Computed values

Q: What does r2SCAN meta-GGA give for Zr on Si's site next to interstitial O in α-quartz SiO2 (space group P3221) (charge 0, atom: O with 1 O at 1.52 Å and 1 Zr at 2.04 Å, part of the defect)?
A: The ground-state q_Bader(O) is -0.61 e and the Δq_Bader(O) relative to the pristine bulk is 1.01 e.

Task: estimate the r2SCAN meta-GGA result for zirconium-site titanium in monoclinic ZrO₂ (space group P2₁/c) (charge state 0).
Answer: average partial charge from Bader analysis of 2 oxygen atoms 1.9 Å away from the defect center -1.23 e, q_Bader(O) for one atom 2.0 Å from the defect center -1.25 e, average partial charge from Bader analysis of 2 oxygen atoms 2.1 Å away from the defect center -1.33 e, average partial charge from Bader analysis of 2 oxygen atoms 2.3 Å away from the defect center -1.33 e, q_Bader(Zr) for one atom 3.3 Å from the defect center 2.66 e and average partial charge from Bader analysis of 2 zirconium atoms 3.4 Å away from the defect center 2.66 e

Q: What does r2SCAN on r2SCAN+rVV10 geometries give for an O atom (bonded to C and Si; one of 2 alike) of intact adsorbed Si(OEt)4 on Ru(0001) surface with a 1/4 ML p(2×2) oxygen adlayer in hcp hollow sites (surface coverage 0.99 nm⁻²)?
A: The Bader atomic charge q(O) in the electronic ground state is -1.40 e.

Q: What does r2SCAN on r2SCAN+rVV10 geometries give for an O atom (bonded to 2 O) of intact adsorbed O3 on amorphous InGaZnO4 with 6.9 OH per nm² (coverage 0.86 per nm²) (remark: one small patch, and a learned potential made the glass; the surface is metastable, as it has a lower form; a bond of the surface opens)?
A: The Bader atomic charge q(O) in the electronic ground state is -0.06 e.

Q: What does r2SCAN on r2SCAN+rVV10 geometries give for a surface O atom (bonded to Hf, and to Si of the adsorbate; accepting an H bond from O; level with the adsorbate-free surface's top heavy atom) beside the adsorbed product of the step O-H* + Si(nPr)Cl3 → O-Si(nPr)Cl2* + HCl on monoclinic HfO₂(1̄11) hydroxylated to 2.3 bridged and 2.3 terminal OH groups/nm² (surface coverage 0.76 nm⁻²) (remark: the product may have lower forms)?
A: The Bader atomic charge q(O) in the electronic ground state is -1.46 e and the final-state Bader charge of O, including the core-hole charge is -0.85 e.

Task: estimate the r2SCAN meta-GGA result for Ga on Al's site next to interstitial O in α-Al2O3 (space group R-3c) (charge -2, atom: O with 4 Al at 1.87 to 1.92 Å and 4 O at 2.14 to 2.43 Å, part of the defect).
Answer: ground-state q_Bader(O) -1.66 e and Δq_Bader(O) relative to the pristine bulk 0.02 e

Q: What does r2SCAN meta-GGA give for the complex formed by a hydrogen interstitial and a vacant zirconium site in HfZrO₄ (space group Pc) (polar orthorhombic phase, Hf and Zr in alternate (001) planes, charge -1, atom: O with 1 O at 1.49 Å, 1 Zr at 2.14 Å and 2 Hf at 2.22 to 2.80 Å, 2.1 Å from the defect)?
A: The ground-state q_Bader(O) is -0.77 e and the Δq_Bader(O) relative to the pristine bulk is 0.55 e.

Q: What does r2SCAN on r2SCAN+rVV10 geometries give for an O atom (in OH; bonded to H, and to 3 Mo of the surface; one of 2 alike) of reacted H2O2 (split into 2 × OH (on Mo)) on bare Mo(110) (coverage 0.89 per nm²) (remark: other products may be lower)?
A: The Bader atomic charge q(O) in the electronic ground state is -1.33 e, the final-state Bader charge of O, including the core-hole charge is -0.95 e and the adsorbate Bader electron gain in the core-hole state (overstates charge transfer) is 0.46.